Calculated properties

Q: What does rVV10 give for a neutral Hf vacancy (next to 3 S, 2 Se and 1 Te) in Hf3S2SeTe3 (Cm) (27-atom cell) (remark: doubtful: the cell, or its vacuum, may be too small for this result)?
A: The average DOS within approximately ±0.4 eV of the Fermi level is 0.108 states/eV per atom.

Task: estimate the r²SCAN+SOC result for the (110) surface of CsCl-type LaTl (Pm-3m) (8.3 Å film).
Answer: vacuum work function 3.29 eV